Calculations on bulk BP (F-43m) in which 1.56% of the phosphorus sites are occupied by selenium (impurity density 6.7×10²⁰ cm⁻³) (periodic dopants in charge state q = 0, undoped lattice parameters from r2SCAN, w/o SOC) with TASK on r²SCAN geometries (remark: not checked against measurements) yield a valence-band shift ΔEv relative to the undoped crystal, aligned at the host cores of -0.038 eV, a retained spectral weight at the valence band maximum (VBM) of 99 %, a Se character of the VBM of 0.6 %, a dopant-induced CB edge shift (host-core reference) of -0.056 eV, an unfolded spectral weight of the conduction band minimum of 99 % and a Se character at the bottom of the conduction band of 2.0 %.
Calculations on MgZnO2 (Pmc21) with Ga on 12.5% of the Zn sites (2.6×10²¹ cm⁻³) (ordered alloy, periodic array of neutral dopants, at the undoped r2SCAN lattice, no spin-orbit coupling) with DFT-r2SCAN (remark: not checked against measurements) yield a valence-band shift ΔEv relative to the undoped crystal, aligned at the host cores of -0.116 eV, a retained spectral weight at the valence band maximum (VBM) of 89 %, a Ga character of the VBM of 0.2 %, a dopant-induced CB edge shift (host-core reference) of -0.214 eV, an unfolded spectral weight of the conduction band minimum of 98 % and a Ga character at the bottom of the conduction band of 6.8 %.
Calculations on Te-doped GaAlAs2 (P-4m2, 1.56% of As sites substituted, 3.4×10²⁰ cm⁻³) (neutral dopants arranged periodically in an ordered alloy, fixed undoped r2SCAN cell, without spin-orbit interaction) with DFT-r2SCAN (remark: not checked against measurements) yield a valence-band shift ΔEv relative to the undoped crystal, aligned at the host cores of -0.026 eV, a retained spectral weight at the valence band maximum (VBM) of 99 %, a Te character of the VBM of 1.1 %, a dopant-induced CB edge shift (host-core reference) of -0.026 eV, an unfolded spectral weight of the conduction band minimum of 99 % and a Te character at the bottom of the conduction band of 0.9 %.
Calculations on Ge-doped InAlP2 (P-4m2, 6.25% of In sites substituted, 6.8×10²⁰ cm⁻³) (neutral dopants arranged periodically in an ordered alloy, fixed undoped r2SCAN cell, without spin-orbit interaction) with LAK on r²SCAN geometries (remark: not checked against measurements) yield a valence-band shift ΔEv relative to the undoped crystal, aligned at the host cores of -0.027 eV, a retained spectral weight at the valence band maximum (VBM) of 98 %, a Ge character of the VBM of 0.4 %, a valence band edge spin splitting (minority minus majority) of 0.015 eV, a dopant-induced CB edge shift (host-core reference) of -0.053 eV and an unfolded spectral weight of the conduction band minimum of 96 %.
With DFT-r2SCAN, we obtain for bulk AlSb (F-43m) in which 1.56% of the antimony sites are occupied by tellurium (impurity density 2.7×10²⁰ cm⁻³) (neutral dopants in a periodic supercell, lattice constants fixed at the undoped r2SCAN+rVV10 values, without SOC) (remark: not checked against measurements) a valence-band shift ΔEv relative to the undoped crystal, aligned at the host cores of -0.024 eV, a retained spectral weight at the valence band maximum (VBM) of 99 %, a Te character of the VBM of 0.5 %, a dopant-induced CB edge shift (host-core reference) of -0.033 eV, an unfolded spectral weight of the conduction band minimum of 96 % and a Te character at the bottom of the conduction band of 2.8 %.
Calculations on MgZnO2 (Pmc21) with Nb on 12.5% of the Zn sites (2.6×10²¹ cm⁻³) (ordered alloy, periodic array of neutral dopants, at the undoped r2SCAN lattice, site symmetry m, no spin-orbit coupling) with LAK on r²SCAN geometries (remark: not checked against measurements; the host is distorted throughout the cell; another form is close in energy, and other methods may prefer it) yield a valence-band shift ΔEv relative to the undoped crystal, aligned at the host cores of -0.203 eV, a retained spectral weight at the valence band maximum (VBM) of 64 %, a Nb character of the VBM of 0.3 % and a valence band edge spin splitting (minority minus majority) of 0.005 eV.
With TASK on r²SCAN+rVV10 geometries, we obtain for Te-substituted 2H-MoSe2 (P63/mmc, 1% of Se replaced, N_Te = 3.2×10²⁰ cm⁻³) (neutral dopants periodically arranged in the layered bulk, cell fixed to the undoped r2SCAN+rVV10 one, spin-orbit interaction omitted) (remark: not checked against measurements) a valence-band shift ΔEv relative to the undoped crystal, aligned at the host cores of 0.001 eV, a retained spectral weight at the valence band maximum (VBM) of 100 %, a Te character of the VBM of 0.3 %, a dopant-induced CB edge shift (host-core reference) of -0.007 eV, an unfolded spectral weight of the conduction band minimum of 99 % and a Te character at the bottom of the conduction band of 0.5 %.
Calculations on Si-doped InAlP2 (P-4m2, 6.25% of In sites substituted, 6.8×10²⁰ cm⁻³) (neutral dopants arranged periodically in an ordered alloy, fixed undoped r2SCAN cell, without spin-orbit interaction) with TASK on r²SCAN geometries (remark: not checked against measurements) yield a valence-band shift ΔEv relative to the undoped crystal, aligned at the host cores of -0.050 eV, a retained spectral weight at the valence band maximum (VBM) of 96 %, a Si character of the VBM of 0.3 %, a dopant-induced CB edge shift (host-core reference) of -0.121 eV, an unfolded spectral weight of the conduction band minimum of 91 % and a Si character at the bottom of the conduction band of 5.6 %.